Computed values

DD-PBE0 on HSE06 geometries predicts that Na on C's site in C in Fd-3m (charge -2, spin 1/2, about C3v symmetry, nucleus: C with 3 C at 1.46 Å and 1 Na at 1.91 Å, 3.15 Å from the atom with the most spin, mean of 3 alike) has an A_iso(¹³C) of 5.55 MHz, an anisotropic ¹³C HFC A_aniso (A∥ = A_iso + 2A_aniso) of 5.38 MHz and a N↑ − N↓ in the atom's Voronoi cell of 0.041 electrons.
HSE06 hybrid DFT gives the carbon-vacancy pair (C_{Si}–Vac_{Si}) in zinc-blende silicon carbide (3C polytype, charge -1, spin 3/2, about Cs symmetry, nucleus: C with 4 C at 1.57 to 1.67 Å, part of the defect, 1.57 Å from the atom with the most spin) an A_iso(¹³C) of -8.61 MHz, an anisotropic ¹³C HFC A_aniso (A∥ = A_iso + 2A_aniso) of 0.36 MHz, a N↑ − N↓ in the atom's Voronoi cell of -0.010 electrons, a local s-channel spin population (PAW-sphere projection) of -0.004 electrons and a PAW-sphere p spin population of the atom of -0.017 electrons.